Calculated properties

With r2SCAN with HSE06 band edges, we obtain for manganese in an interstitial position (Mn_i) in polar orthorhombic ZrO2 (each chemical potential set to the energy per atom of the pure element) (remark: a lower state may be missing; not checked against measurements) a formation energy with the Fermi level at midgap of 2.13 eV and a thermodynamically stable charge state at E_F = E_VBM + E_g/2 of 2 e.

Calculations on germanium at the titanium position (GeTi) in rhombohedral BaTiO3 (No. 160) (each chemical potential set to the energy per atom of the pure element) with rev-vdW-DF2 with HSE06 band edges (remark: not checked against measurements) yield a formation energy with the Fermi level at midgap of 5.10 eV and a thermodynamically stable charge state at E_F = E_VBM + E_g/2 of 0.00 e.

With HSE06 hybrid DFT, we obtain for barium at the titanium position (BaTi) in anatase TiO2 (each chemical potential set to the energy per atom of the pure element) (remark: a hybrid suits this metal reservoir poorly; not checked against measurements) a formation energy with the Fermi level at midgap of 8.02 eV, a thermodynamically stable charge state at E_F = E_VBM + E_g/2 of 0.00 e, a formation energy at the VBM for charge state 0 of 8.02 eV and a formation energy at the VBM for charge state -2 of 12.29 eV.

Calculations on iodine at the germanium position (IGe) in zinc-blende GeSi (each chemical potential set to the energy per atom of the pure element) with r2SCAN with HSE06 band edges (remark: not checked against measurements) yield a formation energy with the Fermi level at midgap of 4.08 eV and a thermodynamically stable charge state at E_F = E_VBM + E_g/2 of 1 e.

With rev-vdW-DF2 with HSE06 band edges, we obtain for interstitial Ag in 3C-SiC (F-43m) (with the pure elements as reservoirs) (remark: a lower state may be missing; not checked against measurements) a formation energy with the Fermi level at midgap of 9.29 eV and a thermodynamically stable charge state at E_F = E_VBM + E_g/2 of 1 e.

With r2SCAN with HSE06 band edges, we obtain for aluminum at the lithium position (AlLi) in ferroelectric LiNbO3 (No. 161) (each chemical potential set to the energy per atom of the pure element) (remark: not checked against measurements) a formation energy with the Fermi level at midgap of -3.49 eV and a thermodynamically stable charge state at E_F = E_VBM + E_g/2 of 2 e.

Calculations on magnesium at the silicon position (MgSi) in orthorhombic Si2CN4 (No. 41) (each chemical potential set to the energy per atom of the pure element) with r2SCAN with HSE06 band edges (remark: not converged with the cell's size; not checked against measurements) yield a formation energy with the Fermi level at midgap of 1.95 eV and a thermodynamically stable charge state at E_F = E_VBM + E_g/2 of -2 e.

Calculations on vanadium on a lattice site in diamond-cubic Ge (No. 227) (each chemical potential set to the energy per atom of the pure element) with rev-vdW-DF2 with HSE06 band edges (remark: an unsure finite-size correction; not checked against measurements) yield a formation energy with the Fermi level at midgap of 1.94 eV and a thermodynamically stable charge state at E_F = E_VBM + E_g/2 of -1 e.

Calculations on nickel at the aluminum position (NiAl) in cubic AlSb (each chemical potential set to the energy per atom of the pure element) with r2SCAN+rVV10 with HSE06 band edges (remark: not checked against measurements) yield a formation energy with the Fermi level at midgap of 1.58 eV and a thermodynamically stable charge state at E_F = E_VBM + E_g/2 of -1 e.

With rev-vdW-DF2 with HSE06 band edges, we obtain for lanthanum at the hafnium position (LaHf) in orthorhombic HfO2 (No. 29) (each chemical potential set to the energy per atom of the pure element) (remark: not checked against measurements) a formation energy with the Fermi level at midgap of 1.68 eV and a thermodynamically stable charge state at E_F = E_VBM + E_g/2 of -1 e.

With rev-vdW-DF2 with HSE06 band edges, we obtain for Sn on W's site in 2H-WS2 (P63/mmc) (with the pure elements as reservoirs) (remark: not checked against measurements) a formation energy with the Fermi level at midgap of 4.84 eV and a thermodynamically stable charge state at E_F = E_VBM + E_g/2 of -1 e.

With HSE06 hybrid DFT, we obtain for carbon at the lithium position (CLi) in LiNbO3-type LiTaO3 (each chemical potential set to the energy per atom of the pure element) (remark: not checked against measurements) a formation energy with the Fermi level at midgap of 3.68 eV, a thermodynamically stable charge state at E_F = E_VBM + E_g/2 of 3 e, a formation energy at the VBM for charge state +3 of -4.55 eV and a formation energy at the VBM for charge state +1 of 3.85 eV.

With r2SCAN with HSE06 band edges, we obtain for sodium in an interstitial position (Na_i) in monoclinic ScAl7N8 (No. 8) (chemically ordered alloy, elemental reservoirs (Δμ_i = 0 for all species)) (remark: a lower state may be missing; not checked against measurements) a formation energy with the Fermi level at midgap of 3.35 eV and a thermodynamically stable charge state at E_F = E_VBM + E_g/2 of 1 e.

With HSE06 hybrid DFT, we obtain for hydrogen in an interstitial position (H_i) in zinc-blende AlP (each chemical potential set to the energy per atom of the pure element) (remark: not checked against measurements) a formation energy with the Fermi level at midgap of 1.26 eV, a thermodynamically stable charge state at E_F = E_VBM + E_g/2 of 1 e, a formation energy at the VBM for charge state +1 of 0.12 eV and a formation energy at the VBM for charge state -1 of 2.85 eV.

Calculations on gallium at the hafnium position (GaHf) in CdI2-type HfS2 (each chemical potential set to the energy per atom of the pure element) with r2SCAN+rVV10 with HSE06 band edges (remark: not checked against measurements) yield a formation energy with the Fermi level at midgap of 4.40 eV and a thermodynamically stable charge state at E_F = E_VBM + E_g/2 of -1 e.

Calculations on zirconium at the strontium position (ZrSr) in tausonite (SrTiO3) (each chemical potential set to the energy per atom of the pure element) with HSE06 hybrid DFT (remark: a hybrid suits this metal reservoir poorly; not checked against measurements) yield a formation energy with the Fermi level at midgap of -1.99 eV, a thermodynamically stable charge state at E_F = E_VBM + E_g/2 of 2 e and a formation energy at the VBM for charge state +2 of -5.33 eV.

With r2SCAN with HSE06 band edges, we obtain for Nb on La's site in hexagonal La2O3 (P-3m1) (with the pure elements as reservoirs) (remark: not checked against measurements) a formation energy with the Fermi level at midgap of 1.80 eV and a thermodynamically stable charge state at E_F = E_VBM + E_g/2 of 2 e.

Calculations on yttrium at the molybdenum position (YMo) in 2H-MoS2 (each chemical potential set to the energy per atom of the pure element) with r2SCAN+rVV10 with HSE06 band edges (remark: not checked against measurements) yield a formation energy with the Fermi level at midgap of 0.27 eV and a thermodynamically stable charge state at E_F = E_VBM + E_g/2 of -1 e.

Calculations on nickel in an interstitial position (Ni_i) in 3C-GaP (each chemical potential set to the energy per atom of the pure element) with HSE06 hybrid DFT (remark: a lower state may be missing; a hybrid suits this metal reservoir poorly; not checked against measurements) yield a formation energy with the Fermi level at midgap of 1.21 eV, a thermodynamically stable charge state at E_F = E_VBM + E_g/2 of 0.00 e, a formation energy at the VBM for charge state +1 of 0.48 eV and a formation energy at the VBM for charge state 0 of 1.21 eV.

Calculations on silicon at the oxygen position (SiO) in sapphire (Al2O3) (each chemical potential set to the energy per atom of the pure element) with rev-vdW-DF2 with HSE06 band edges (remark: an unsure finite-size correction; not checked against measurements) yield a formation energy with the Fermi level at midgap of 11.75 eV and a thermodynamically stable charge state at E_F = E_VBM + E_g/2 of 4 e.

Calculations on platinum in an interstitial position (Pt_i) in 2H-AlN (each chemical potential set to the energy per atom of the pure element) with HSE06 hybrid DFT (remark: a lower state may be missing; a hybrid suits this metal reservoir poorly; not checked against measurements) yield a formation energy with the Fermi level at midgap of 7.32 eV, a thermodynamically stable charge state at E_F = E_VBM + E_g/2 of 0.00 e, a formation energy at the VBM for charge state +4 of 2.97 eV, a formation energy at the VBM for charge state +3 of 3.42 eV, a formation energy at the VBM for charge state +1 of 5.50 eV and a formation energy at the VBM for charge state 0 of 7.32 eV.

Calculations on germanium at the cadmium position (GeCd) in greenockite (CdS) (each chemical potential set to the energy per atom of the pure element) with r2SCAN+rVV10 with HSE06 band edges (remark: not checked against measurements) yield a formation energy with the Fermi level at midgap of 1.41 eV and a thermodynamically stable charge state at E_F = E_VBM + E_g/2 of 2 e.

With r2SCAN with HSE06 band edges, we obtain for tungsten in an interstitial position (W_i) in triclinic HfZrO4 (No. 2) (chemically ordered alloy, elemental reservoirs (Δμ_i = 0 for all species)) (remark: a lower state may be missing; not checked against measurements) a formation energy with the Fermi level at midgap of 4.05 eV and a thermodynamically stable charge state at E_F = E_VBM + E_g/2 of 3 e.

With HSE06 hybrid DFT, we obtain for Ge on As's site in CuAu-ordered GaAlAs2 (P-4m2) (an ordered alloy, with the pure elements as reservoirs) (remark: not checked against measurements) a formation energy with the Fermi level at midgap of 1.42 eV, a thermodynamically stable charge state at E_F = E_VBM + E_g/2 of -1 e, a formation energy at the VBM for charge state 0 of 2.08 eV and a formation energy at the VBM for charge state -1 of 2.34 eV.

Calculations on Er on Zr's site in ZrSiO4 (I41/amd) (with the pure elements as reservoirs) with HSE06 hybrid DFT (remark: a lower state may be missing; a hybrid suits this metal reservoir poorly; the guest's 4f shell is frozen; not checked against measurements) yield a formation energy with the Fermi level at midgap of 0.55 eV, a thermodynamically stable charge state at E_F = E_VBM + E_g/2 of -1 e, a formation energy at the VBM for charge state +1 of 2.97 eV and a formation energy at the VBM for charge state -1 of 3.77 eV.

Calculations on aluminum in an interstitial position (Al_i) in ζ-Nb2O5 (each chemical potential set to the energy per atom of the pure element) with r2SCAN with HSE06 band edges (remark: a lower state may be missing; not checked against measurements) yield a formation energy with the Fermi level at midgap of -6.91 eV and a thermodynamically stable charge state at E_F = E_VBM + E_g/2 of 3 e.

With rev-vdW-DF2 with HSE06 band edges, we obtain for silicon at the arsenic position (SiAs) in cubic BAs (No. 216) (each chemical potential set to the energy per atom of the pure element) (remark: not checked against measurements) a formation energy with the Fermi level at midgap of 0.08 eV and a thermodynamically stable charge state at E_F = E_VBM + E_g/2 of -1 e.

With HSE06 hybrid DFT, we obtain for chlorine at the selenium position (ClSe) in monoclinic As2Se3 (No. 12) (4i site, CN = 3 (As), d_avg = 2.62 Å, each μ equal to that of the pure element) (remark: not checked against measurements) a formation energy with the Fermi level at midgap of -0.64 eV, a thermodynamically stable charge state at E_F = E_VBM + E_g/2 of 1 e, a formation energy at the VBM for charge state +1 of -1.15 eV and a formation energy at the VBM for charge state -1 of 0.48 eV.

Calculations on Si on C's site in B4C (Cm) (on the 2a site with 6 B neighbours at a mean 1.74 Å, with the pure elements as reservoirs) with r2SCAN with HSE06 band edges (remark: not checked against measurements) yield a formation energy with the Fermi level at midgap of 1.40 eV and a thermodynamically stable charge state at E_F = E_VBM + E_g/2 of 0.00 e.

With r2SCAN with HSE06 band edges, we obtain for titanium in an interstitial position (Ti_i) in orthorhombic Si2ON2 (No. 36) (each chemical potential set to the energy per atom of the pure element) (remark: a lower state may be missing; an unsure finite-size correction; not checked against measurements) a formation energy with the Fermi level at midgap of 2.35 eV and a thermodynamically stable charge state at E_F = E_VBM + E_g/2 of 2 e.

With HSE06 hybrid DFT, we obtain for barium at the silicon position (BaSi) in β-Si3N4 (each chemical potential set to the energy per atom of the pure element) (remark: not checked against measurements) a formation energy with the Fermi level at midgap of 6.04 eV, a thermodynamically stable charge state at E_F = E_VBM + E_g/2 of -2 e, a formation energy at the VBM for charge state -1 of 9.58 eV and a formation energy at the VBM for charge state -2 of 11.81 eV.

With r2SCAN with HSE06 band edges, we obtain for molybdenum in an interstitial position (Mo_i) in zinc-blende GaAs (No. 216) (each chemical potential set to the energy per atom of the pure element) (remark: a lower state may be missing; not checked against measurements) a formation energy with the Fermi level at midgap of 3.67 eV and a thermodynamically stable charge state at E_F = E_VBM + E_g/2 of 1 e.